Computed values

UFe₂Ge₂ [I4/mmm]
functional: DFT (LDA)
electronic density of states near the Fermi level (within about 0.2 eV): 1.243 states/eV per atom
spin polarisation in the vicinity of the Fermi level: 29.09 %
maximum local spin moment: 0.735 μ_B

ZrTi2V6 [C2/m], at 5 GPa
functional: optPBE-vdW
electronic density of states near the Fermi level (within about 0.2 eV): 1.562 states/eV per atom